Computed values

Crystal, System, Functional, Remark, Result
amorphous InGaZnO4, "O atom (bonded to 2 In, 1 Ga and 1 Zn; 2.52 Å from the defect) at an O vacancy holding one H (charge -1; as H on metal; the missing O was bonded to 1 In, 2 Ga and 1 Zn; nearest metals Ga at 1.5 Å, Zn at 1.7 Å, In at 2.4 Å, Ga at 2.5 Å and Ga at 2.9 Å)", r²SCAN, "such values missed their lab check; a learned potential made the glass; it may ionize in a larger cell; metals trap two of the electrons, and in HSE06 such forms are almost never as stable as charge +1; the sign means little, as η is near 1", C_Q (e²qQ/h) of ¹⁷O -4.01 MHz; asymmetry parameter of the nuclear quadrupole interaction 0.93
a-InGaZnO (In:Ga:Zn = 3:2:1), "O atom (bonded to 2 In and 1 Zn at 1.98 to 2.12 Å), quenched sample no. 5, free of defects", r2SCAN with semicore states, such values missed their lab check; a learned potential made the glass, C_Q (e²qQ/h) of ¹⁷O -3.80 MHz
amorphous Ga-Zn-O with Ga:Zn = 5:1, "O atom (neighbours Ga at 1.85 Å (which has 4 O), Ga at 1.88 Å (4 O), Ga at 1.93 Å (4 O); 2.43 Å from the defect) at an O vacancy (charge +2; the missing O was bonded to 3 Ga; nearest metals Ga at 2.0 Å, Ga at 2.1 Å, Ga at 2.7 Å, Ga at 2.7 Å and Zn at 3.2 Å)", HSE06 on r2SCAN geometries, such values missed their lab check; a learned potential made the glass, C_Q (e²qQ/h) of ¹⁷O 7.16 MHz; asymmetry parameter of the nuclear quadrupole interaction 0.45
amorphous Ga-Zn-O with Ga:Zn = 1:2, "O atom (bonded to 1 Ga and 2 Zn; 3.51 Å from the defect) at an O vacancy with one H 4.0 Å away (charge -1; as H on metal; the missing O was bonded to 1 Ga and 2 Zn; the metals nearest to the vacant site are Zn at 1.4 Å, Zn at 1.7 Å, Ga at 2.1 Å, Ga at 3.1 Å and Zn at 3.2 Å)", HSE06 on r2SCAN geometries, "such values missed their lab check; a learned potential made the glass; metals trap two of the electrons, and in HSE06 such forms are almost never as stable as charge +1", C_Q (e²qQ/h) of ¹⁷O 5.01 MHz
a-InGaZnO (In:Ga:Zn = 10:1:1), "O atom (bonded to 3 In and 1 Zn; 3.52 Å from the defect) at interstitial H (charge -1; as a hydroxyl; nearest metals In at 2.4 Å, In at 2.5 Å, In at 2.7 Å, In at 2.9 Å and Ga at 3.2 Å)", LAK on r2SCAN geometries, "such values missed their lab check; a learned potential made the glass; it may ionize in a larger cell; metals trap two of the electrons, and in HSE06 such forms are almost never as stable as charge +1; includes a lasting rearrangement of the glass", C_Q (e²qQ/h) of ¹⁷O -3.16 MHz
a-InGaZnO (In:Ga:Zn = 1:3:2), "O atom (bonded to 2 In and 2 Ga; 3.96 Å from the defect) at interstitial H (charge -1; as a hydroxyl; nearest metals Ga at 2.3 Å, Zn at 2.4 Å, Zn at 2.7 Å, In at 2.8 Å and Ga at 2.8 Å)", LAK on r2SCAN geometries, "such values missed their lab check; a learned potential made the glass; metals trap two of the electrons, and in HSE06 such forms are almost never as stable as charge +1; includes a lasting rearrangement of the glass", C_Q (e²qQ/h) of ¹⁷O 3.35 MHz
amorphous In2O3, "O atom (bonded to 3 In; 2.89 Å from the defect) at interstitial H (charge -1; as a hydroxyl; nearest metals In at 2.6 Å, In at 2.7 Å, In at 2.7 Å, In at 2.9 Å and In at 3.5 Å)", r²SCAN, "such values missed their lab check; a learned potential made the glass; it may ionize in a larger cell; metals trap two of the electrons, and in HSE06 such forms are almost never as stable as charge +1; includes a lasting rearrangement of the glass", C_Q (e²qQ/h) of ¹⁷O 5.49 MHz; asymmetry parameter of the nuclear quadrupole interaction 0.29
amorphous In-Ga-O with In:Ga = 1:1, "O atom (bonded to 2 In and 1 Ga at 1.86 to 2.18 Å), quenched sample no. 5, free of defects", r2SCAN with semicore states, such values missed their lab check; a learned potential made the glass, C_Q (e²qQ/h) of ¹⁷O 5.43 MHz
amorphous In-Ga-O with In:Ga = 2:1, "O atom (bonded to 3 In and 1 Ga at 2.11 to 2.32 Å), quenched sample no. 7, free of defects", r2SCAN with semicore states, such values missed their lab check; a learned potential made the glass, C_Q (e²qQ/h) of ¹⁷O -2.50 MHz
amorphous Ga2O3, "O atom (neighbours Ga at 1.87 Å (which has 4 O), Ga at 1.91 Å (4 O), Ga at 1.92 Å (3 O); 3.22 Å from the defect) at an O vacancy (charge 0; the missing O was bonded to 3 Ga; nearest metals Ga at 1.4 Å, Ga at 1.7 Å, Ga at 2.5 Å, Ga at 3.3 Å and Ga at 3.4 Å)", LAK on r2SCAN geometries, such values missed their lab check; a learned potential made the glass, C_Q (e²qQ/h) of ¹⁷O 4.38 MHz; asymmetry parameter of the nuclear quadrupole interaction 0.79
a-InGaZnO (In:Ga:Zn = 3:1:1), "O atom (neighbours Zn at 1.99 Å (which has 4 O), In at 2.15 Å (5 O), In at 2.15 Å (5 O), In at 2.17 Å (6 O); 2.56 Å from the defect) at an O vacancy (charge 0; the missing O was bonded to 4 In; nearest metals In at 1.8 Å, In at 2.1 Å, In at 2.4 Å, In at 2.6 Å and In at 3.8 Å)", r²SCAN, such values missed their lab check; a learned potential made the glass, C_Q (e²qQ/h) of ¹⁷O 2.66 MHz; asymmetry parameter of the nuclear quadrupole interaction 0.37
amorphous In-Ga-O with In:Ga = 1:5, "O atom (bonded to 1 In and 2 Ga; 2.94 Å from the defect) at an O vacancy holding one H (charge +1; as H on metal; the missing O was bonded to 1 In and 2 Ga; nearest metals Ga at 1.6 Å, Ga at 2.0 Å, In at 2.5 Å, Ga at 3.3 Å and Ga at 3.6 Å)", r²SCAN, such values missed their lab check; a learned potential made the glass, C_Q (e²qQ/h) of ¹⁷O 5.37 MHz; asymmetry parameter of the nuclear quadrupole interaction 0.41
amorphous Ga-Zn oxide (Ga:Zn = 2:1), "O atom (bonded to 1 Ga and 3 Zn; to 2 Ga and 3 Zn without the defect; 2.32 Å from the defect) at an O vacancy holding two H (charge +2; as one H on metal and a hydroxyl; the missing O was bonded to 2 Ga and 2 Zn; nearest metals Ga at 1.9 Å, Zn at 1.9 Å, Ga at 2.4 Å, Zn at 2.5 Å and Zn at 3.3 Å)", r²SCAN, such values missed their lab check; a learned potential made the glass, C_Q (e²qQ/h) of ¹⁷O -3.36 MHz; asymmetry parameter of the nuclear quadrupole interaction 0.66
amorphous In-Zn-O with In:Zn = 1:3, "O atom (neighbours Zn at 1.92 Å (which has 4 O), Zn at 1.95 Å (3 O), Zn at 1.98 Å (4 O), Zn at 2.05 Å (4 O); 2.71 Å from the defect) at an O vacancy (charge 0; the missing O was bonded to 1 In and 3 Zn; nearest metals Zn at 1.5 Å, Zn at 1.5 Å, In at 2.1 Å, Zn at 2.5 Å and Zn at 3.0 Å)", LAK on r2SCAN geometries, such values missed their lab check; a learned potential made the glass; it may ionize in a larger cell, C_Q (e²qQ/h) of ¹⁷O 2.86 MHz; asymmetry parameter of the nuclear quadrupole interaction 0.27
a-InGaZnO (In:Ga:Zn = 2:3:1), "O atom (bonded to 2 In and 1 Ga at 1.81 to 2.13 Å), quenched sample no. 6, free of defects", r2SCAN with semicore states, such values missed their lab check; a learned potential made the glass, C_Q (e²qQ/h) of ¹⁷O 5.25 MHz
amorphous In-Ga-Zn oxide (In:Ga:Zn = 4:1:1), "O atom (bonded to 4 In at 2.09 to 2.27 Å), defect-free, quenched sample 7", r2SCAN with semicore states, such values missed their lab check; a learned potential made the glass, C_Q (e²qQ/h) of ¹⁷O -1.53 MHz
amorphous In-Ga-O with In:Ga = 1:2, "O atom (bonded to 1 In and 2 Ga; 2.99 Å from the defect) at an O vacancy holding one H (charge -1; as H on metal; the missing O was bonded to 1 In and 2 Ga; nearest metals Ga at 1.5 Å, In at 1.6 Å, Ga at 2.3 Å, Ga at 3.3 Å and In at 3.4 Å)", HSE06 on r2SCAN geometries, "such values missed their lab check; a learned potential made the glass; metals trap two of the electrons, and in HSE06 such forms are almost never as stable as charge +1", C_Q (e²qQ/h) of ¹⁷O -4.62 MHz
amorphous In-Zn-O with In:Zn = 1:5, "O atom (bonded to 4 Zn; 3.14 Å from the defect) at interstitial H (charge +1; as a hydroxyl; nearest metals Zn at 2.3 Å, Zn at 2.3 Å, Zn at 2.6 Å, Zn at 2.6 Å and Zn at 2.7 Å)", r²SCAN, such values missed their lab check; a learned potential made the glass, C_Q (e²qQ/h) of ¹⁷O 3.16 MHz; asymmetry parameter of the nuclear quadrupole interaction 0.61
amorphous In-Zn-O with In:Zn = 1:2, "O atom (bonded to 1 In and 3 Zn; 3.81 Å from the defect) at interstitial H (charge -1; as a hydroxyl; nearest metals Zn at 2.5 Å, In at 2.8 Å, Zn at 2.9 Å, Zn at 3.1 Å and In at 3.1 Å)", r²SCAN, "such values missed their lab check; a learned potential made the glass; it may ionize in a larger cell; metals trap two of the electrons, and in HSE06 such forms are almost never as stable as charge +1", C_Q (e²qQ/h) of ¹⁷O 3.89 MHz; asymmetry parameter of the nuclear quadrupole interaction 0.59
amorphous Ga-Zn-O with Ga:Zn = 1:1, "O atom (bonded to 1 Ga and 3 Zn; 3.58 Å from the defect) at an O vacancy holding one H (charge +1; as H on metal; the missing O was bonded to 2 Ga and 1 Zn; nearest metals Ga at 1.8 Å, Zn at 2.0 Å, Ga at 2.8 Å, Ga at 3.5 Å and Ga at 3.6 Å)", HSE06 on r2SCAN geometries, "such values missed their lab check; a learned potential made the glass; the sign means little, as η is near 1", C_Q (e²qQ/h) of ¹⁷O -3.67 MHz
amorphous In-Ga-O with In:Ga = 3:1, "O atom (bonded to 2 In and 2 Ga; 3.77 Å from the defect) at interstitial H (charge -1; as a hydroxyl; nearest metals Ga at 2.3 Å, In at 2.4 Å, Ga at 2.6 Å, In at 2.6 Å and In at 3.4 Å)", LAK on r2SCAN geometries, "such values missed their lab check; a learned potential made the glass; it may ionize in a larger cell; metals trap two of the electrons, and in HSE06 such forms are almost never as stable as charge +1", C_Q (e²qQ/h) of ¹⁷O 3.12 MHz
amorphous In-Ga-Zn oxide (In:Ga:Zn = 2:1:3), "O atom (bonded to 3 In; 2.93 Å from the defect) at an O vacancy holding two H (charge 0; as two H on metals; the missing O was bonded to 1 Ga and 3 Zn; nearest metals Zn at 1.9 Å, Zn at 2.0 Å, Zn at 2.5 Å, Ga at 3.2 Å and Zn at 3.3 Å)", LAK on r2SCAN geometries, such values missed their lab check; a learned potential made the glass, C_Q (e²qQ/h) of ¹⁷O 4.83 MHz
amorphous In-Zn-O with In:Zn = 5:1, "O atom (bonded to 3 In and 1 Zn at 2.04 to 2.22 Å), quenched sample no. 5, free of defects", r2SCAN with semicore states, "such values missed their lab check; a learned potential made the glass; the sign means little, as η is near 1", C_Q (e²qQ/h) of ¹⁷O 2.29 MHz
amorphous In-Ga-Zn oxide (In:Ga:Zn = 5:1:6), "O atom (bonded to 4 In; 2.92 Å from the defect) at an O vacancy (charge 0; the missing O was bonded to 3 In; nearest metals In at 1.5 Å, In at 2.2 Å, In at 2.6 Å, In at 3.5 Å and Zn at 3.5 Å)", HSE06 on r2SCAN geometries, such values missed their lab check; a learned potential made the glass; includes a lasting rearrangement of the glass, C_Q (e²qQ/h) of ¹⁷O 3.19 MHz
amorphous In-Ga-Zn oxide (In:Ga:Zn = 1:3:6), "O atom (bonded to 2 Ga and 1 Zn; 3.08 Å from the defect) at an O vacancy (charge +2; the missing O was bonded to 4 Zn; nearest metals Zn at 2.4 Å, Zn at 2.8 Å, Zn at 3.0 Å, Zn at 3.1 Å and Ga at 3.6 Å)", r²SCAN, such values missed their lab check; a learned potential made the glass; includes a lasting rearrangement of the glass, C_Q (e²qQ/h) of ¹⁷O 5.57 MHz; asymmetry parameter of the nuclear quadrupole interaction 0.24
amorphous In-Zn-O with In:Zn = 1:1, "O atom (bonded to 2 In and 2 Zn; 2.91 Å from the defect) at an O vacancy (charge +2; the missing O was bonded to 1 In and 2 Zn; nearest metals Zn at 2.1 Å, Zn at 2.1 Å, In at 2.5 Å, In at 3.4 Å and Zn at 3.5 Å)", r²SCAN, such values missed their lab check; a learned potential made the glass, C_Q (e²qQ/h) of ¹⁷O 2.02 MHz; asymmetry parameter of the nuclear quadrupole interaction 0.38
amorphous In-Ga-Zn oxide (In:Ga:Zn = 1:4:1), "O atom (bonded to 2 In and 1 Ga; to 1 In and 2 Ga without the defect; 3.27 Å from the defect) at interstitial H (charge -1; as H on metal; nearest metals In at 1.8 Å, In at 3.0 Å, Ga at 3.1 Å, Ga at 3.2 Å and Ga at 3.2 Å)", r²SCAN, such values missed their lab check; a learned potential made the glass; usually not the lowest form at this charge; includes a lasting rearrangement of the glass, C_Q (e²qQ/h) of ¹⁷O 3.98 MHz; asymmetry parameter of the nuclear quadrupole interaction 0.69
a-InGaZnO (In:Ga:Zn = 1:1:2), "O atom (bonded to 2 In and 1 Ga; 2.66 Å from the defect) at an O vacancy holding two H (charge +2; as one H on metal and a hydroxyl; the missing O was bonded to 2 In and 2 Zn; nearest metals Zn at 1.9 Å, In at 2.2 Å, In at 2.5 Å, Zn at 2.6 Å and Ga at 3.3 Å)", r²SCAN, such values missed their lab check; a learned potential made the glass, C_Q (e²qQ/h) of ¹⁷O 4.96 MHz; asymmetry parameter of the nuclear quadrupole interaction 0.45
amorphous In-Zn-O with In:Zn = 2:1, "O atom (bonded to 2 In and 2 Zn at 1.94 to 2.24 Å) (the lower in coupling of 2 such), quenched sample no. 7, free of defects", r2SCAN with semicore states, such values missed their lab check; a learned potential made the glass, C_Q (e²qQ/h) of ¹⁷O -2.35 MHz